{"compound": "MnPt2Al4(01-18) surface", "space_group": "R-3m", "method": "DFT-r2SCAN", "vacuum work function [eV]": 4.71}
{"compound": "Sc4Ir3(10-11) surface", "space_group": "R-3", "method": "DFT-r2SCAN", "vacuum work function [eV]": 3.21}